First-principles data

formula; space group; case; method; remark; result
aqueous Si(OSiH₃)₂F-OSiH₃ + HF₂⁻ reaction (Si–O cleavage, SiO₂ cluster model); -; 3 further explicit waters, etchant at 1 mol/L, associative path; r²SCAN-D4/SMD//B3LYP-D4; "this method missed its lab check; B3LYP-D4 and ωB97M-V disagree, so the saddle may be misplaced"; "maximum Gibbs energy rise from the reactants or any minimum to a later transition state at 25 °C 38.7 kJ/mol; log10 of the pseudo-first-order Eyring rate constant per bond in s⁻¹ at 25 °C and 1 mol/L etchant 6.0"
isolated neutral Cd–Lu atom pair; -; lowest electronic state found, classical scattering by the repulsive part of the potential, by centre-of-mass energy; scalar-relativistic CCSD(T); not checked against measurements; cross section for momentum transfer at an energy of 100 eV 5.26 Å²
Hf₂Si (hafnium silicide); I4/mcm; 0.2 at.% excess Hf; RPBE + transition-state theory with r²SCAN vibrations; "the same calculation in r2SCAN missed its lab check on diffusion in compounds; a lower path may exist"; "E_a of Si net-transport diffusivity (not tracer) at 300 °C, ⊥ c 5.44 eV; log10[D_Si (cm² s⁻¹)] for net mass transport, not tracer diffusion, at 100 °C, ⊥ c -74.7; log10[D_Si (cm² s⁻¹)] for net mass transport, not tracer diffusion, at 300 °C, ⊥ c -49.0; log10[D_Si (cm² s⁻¹)] for net mass transport, not tracer diffusion, at 400 °C, ⊥ c -41.9"
Sc₂O₃ glass; -; reaction Sc-O + H2O → Sc-OH + H-O of one molecule with one Sc-O bond, at one 2.02 Å bond picked for a low transition state, with the attacked Sc bonded to 6 O, and the leaving O to 3 Sc at angles of 98° and 123° to the bond; PBE0-D3(BJ) on r²SCAN+rVV10 geometries; "the same calculation in r2SCAN+rVV10 missed its lab check on reaction energies; a learned potential made the glass; other bonds change too; the search is unsure in glasses with a metal; the attacked bond doesn't fully break"; energy change on reaction, starting from the free gas and the gas-free glass (negative when favoured) -0.74 eV